First-principles data

Compound; Space group; System; Theory; Result
orthorhombic SrMgZn2F8; #65; +0.8% biaxial strain in the (001) plane; PBEsol; "energy relative to the unstrained structure 0.702 meV/atom; mean in-plane normal stress in the tension-positive convention 1.066 GPa"
γ-Mg2GeO4; -; +1.5% uniaxial strain along [001]; PET-OMAD-S (machine-learned potential); "energy relative to the unstrained structure 1.506 meV/atom; uniaxial stress (tension positive) 3.195 GPa"
orthorhombic InGaS2Se; #36; -2.25% uniaxial strain along [010]; SevenNet-0+D3(BJ) (machine-learned potential); "energy relative to the unstrained structure 1.118 meV/atom; uniaxial stress (tension positive) -0.700 GPa"
tetragonal CdSnSb2; #122; -2.4% biaxial strain in the (100) plane; PET-MAD-S 1.6+D3(BJ) (machine-learned potential); "energy relative to the unstrained structure 6.874 meV/atom; mean in-plane normal stress in the tension-positive convention -1.354 GPa"
trigonal Hg2Mg4SeTe5; #156; +1.6% uniaxial strain along [11-20]; r²SCAN; "energy relative to the unstrained structure 0.941 meV/atom; uniaxial stress (tension positive) 0.561 GPa"
trigonal Ga2B4As3Sb3; #156; +2% biaxial strain in the (0001) plane; r²SCAN; "energy relative to the unstrained structure 10.20 meV/atom; mean in-plane normal stress in the tension-positive convention 4.163 GPa"
Sr2Lu2Cu2Se3S3; Cm; -1.5% uniaxial strain along [010]; PET-MAD-S 1.6 (machine-learned potential); "energy relative to the unstrained structure 1.860 meV/atom; uniaxial stress (tension positive) -1.775 GPa"
MgCdZn3S5; R3m; +1% uniaxial strain along [1-100]; PBEsol; "energy relative to the unstrained structure 0.467 meV/atom; uniaxial stress (tension positive) 0.721 GPa"
BaNb2O6; C2/m; -2.4% uniaxial strain along [001], other dimensions held; r²SCAN; "energy relative to the unstrained structure 4.348 meV/atom; uniaxial stress (tension positive) -3.866 GPa"
tetragonal SrCdBiF; #129; +1% uniaxial strain along [110]; PBEsol; "energy relative to the unstrained structure 0.311 meV/atom; uniaxial stress (tension positive) 0.415 GPa"
β-Si3N4; -; -2.25% uniaxial strain along [11-20], other dimensions held; MACE-MPA-0 (machine-learned potential); "energy relative to the unstrained structure 7.035 meV/atom; uniaxial stress (tension positive) -9.512 GPa"
tetragonal Ga2Te5; #87; -2.4% uniaxial strain along [001]; PET-OMAD-S (machine-learned potential); "energy relative to the unstrained structure 3.409 meV/atom; uniaxial stress (tension positive) -1.528 GPa"
monoclinic InGaAl2Sb2As2; #8; +1.2% uniaxial strain along [010]; PBEsol; "energy relative to the unstrained structure 0.938 meV/atom; uniaxial stress (tension positive) 0.923 GPa"
rhombohedral InNiF6; #148; +3% uniaxial strain along [0001], other dimensions held; PET-OMat-S (machine-learned potential); "energy relative to the unstrained structure 3.357 meV/atom; uniaxial stress (tension positive) 2.646 GPa"
3R-ScCuO2; -; -1.6% uniaxial strain along [1-100]; r²SCAN; "energy relative to the unstrained structure 1.917 meV/atom; uniaxial stress (tension positive) -3.018 GPa"
orthorhombic HfCoZn; #63; -0.75% uniaxial strain along [100]; SevenNet-l3i5 (machine-learned potential); "energy relative to the unstrained structure 0.326 meV/atom; uniaxial stress (tension positive) -0.902 GPa"